DFT results

Crystal  Symmetry  System  Method  Remark  Result
wolframite-type magnesium tungsten oxide  -  -  r2SCAN with the gap of HSE06, with independent particles  -  max. principal RI (λ = 450 nm) 2.24
CuPdHf4(131) surface  Cmmm  -  r²SCAN  -  surface energy γ 1.84 J/m2
Sr4GeP4  P-43n  -  r2SCAN+rVV10  -  bulk modulus B 53 GPa
ordered PrTe0.75Se0.25  Pm-3m  -  r2SCAN+rVV10  -  heat of formation -1.77 eV atom⁻¹
AlZn2AgTe4  I-42m  -  strained cells' levels (r2SCAN, without spin-orbit coupling)  -  deformation potential constant E1 for electrons 6.1 eV
Y2MgSe4  Fd-3m  -  AMSET without the carriers' screening of phonons (r2SCAN's bands fitted to HSE06's, with spin-orbit coupling)  -  n-type carrier mobility at 600 K computed with AMSET 18 cm² V⁻¹ s⁻¹; (S²σ)_max (n-type, T = 600 K, AMSET) 2.6 μW/(cm K²); Seebeck coefficient calculated with AMSET at 600 K and an electron concentration of 10¹⁹ cm⁻³ -260 μV/K; maximum figure of merit zT under electron doping at 600 K using an assumed lattice thermal conductivity 0.14; electron mobility μe at 600 K along the second-highest-mobility axis (AMSET) 18 cm² V⁻¹ s⁻¹; electron POP scattering rate at 600 K (undoped crystal) 234.6 per ps
ZnMg2Sc  I4/mmm  -  r²SCAN  -  mean atomic volume 20.1 Å³ per atom
TaCu3Te3S  R3m  gap: own, wavelength: 589, thickness: 500  r2SCAN with independent particles and HSEsol's gap, where absorption reaches 1 per μm  by direct transitions alone, 0.82 eV above the indirect gap  E(α = 1 μm⁻¹) 2.51 eV
Sn2ZrO6(10-12) surface  P-31m  -  r²SCAN  -  surface energy γ 1.31 J/m2
NiCo5  P-62m  -  r²SCAN  -  shear modulus 88 GPa; Young's modulus E 234 GPa
disodium tellurite (Na2TeO3)  P21/c  gap: HSE06, wavelength: 589, thickness: 500  r2SCAN with independent particles and HSE06's gap, at 589 nm  -  index of refraction at λ = 589 nm (if hν is below the direct bandgap) 1.91; Δn at 589 nm (for hν < direct Eg) 0.151
SrAlBO3F2  P-62c  temperature: 300  Boltzmann equation in PET-MAD, on a structure that the potential relaxed and DFT didn't  -  directionally averaged lattice contribution to the thermal conductivity at 300 K (MLFF + BTE) 2.32 W/(m·K); BTE-calculated κ_latt in the direction of easiest heat flow at 300 K (ML interatomic potential) 2.38 W/(m·K); lattice thermal conductivity along the least conductive direction at 300 K (BTE, machine-learned potential) 2.20 W/(m·K); κph anisotropy ratio (max/min, 300 K, MLFF + BTE) 1.08; mean lattice contribution to the thermal conductivity at 300 K with all elements monoisotopic (Boltzmann equation, machine-learnt potential) 2.40 W/(m·K); average phonon broadening relative to mode frequency at 300 K from the BTE with a machine-learning force field 3.49 %